Computed values

r²SCAN+rVV10 gives Bi2 Hg1 Pb2 Te5 (R-3m, No. 166) an E_form of -0.3 eV/atom.

r²SCAN+rVV10 predicts that thallium metaphosphate (P-421c, No. 114) has a density of 6.06 g/cm³, a formation energy ΔEcp relative to the most competing phases of -98 meV atom⁻¹ and an energy of cohesion of 4.90 eV/atom.

DFT-HSE06 predicts that F4 Pb1 Pd1 (I4/mcm, No. 140) has a calculated direct band gap of 3.38 eV.

r²SCAN+rVV10 predicts that Br4 Cd1 Li2 (Pmn21, No. 31) (remark: without LO-TO splitting) has a maximum zone-center phonon frequency (no LO-TO splitting) of 350 cm^-1.